{"compound": "interstitial H near the interface of amorphous HfO2 on amorphous InGaZnO4", "system": "0.3 Å into the amorphous HfO2 from interface 1, bonded to 1 O at charge +1, bonded to 1 In + 1 Zn at charge -1", "method": "DFT-HSE06", "remark": "one site in one model; one charge is only metastable; this method missed its lab check", "transition level above valence band of amorphous InGaZnO4 (+1/0) [eV]": 6.14, "transition level below conduction band of amorphous InGaZnO4 (+1/0) [eV]": -3.52, "transition level above valence band of amorphous HfO2 (+1/0) [eV]": 5.87, "transition level below conduction band of amorphous HfO2 (+1/0) [eV]": -0.31}
{"compound": "V_O defect in the interface region of a-Al₂O₃ on a-InGaZnO₄", "system": "z = 1.2 Å into a-Al₂O₃ (z = 0 at interface 1), bonding neighbors: 2 Al, 1 Ga", "method": "DFT-HSE06", "remark": "one site in one model; one charge is only metastable; includes a wider rearrangement of the stack; not converged with the cell's size; a lower structure may be missing; this method missed its lab check", "transition level above valence band of amorphous InGaZnO4 (+2/+1) [eV]": 4.08, "transition level below conduction band of amorphous InGaZnO4 (+2/+1) [eV]": -1.45, "transition level above valence band of amorphous Al2O3 (+2/+1) [eV]": 3.73, "transition level below conduction band of amorphous Al2O3 (+2/+1) [eV]": 1.71, "transition level above valence band of amorphous InGaZnO4 (+2/0) [eV]": 3.22, "transition level below conduction band of amorphous InGaZnO4 (+2/0) [eV]": -0.60}
{"compound": "Al on Ga's site with added F near the interface of amorphous SiO2 on amorphous InGaZnO4 (model 2)", "system": "2.3 Å into the amorphous InGaZnO4 from interface 1", "method": "TASK", "remark": "one site in one model; a metastable level in HSE06; the glass itself may hold the carrier; the passivant doesn't stay bonded at the defect; includes a wider rearrangement of the stack; its depth differs with its charge; the same calculation in HSE06 missed its lab check", "transition level above valence band of amorphous InGaZnO4 (+1/0) [eV]": 0.85}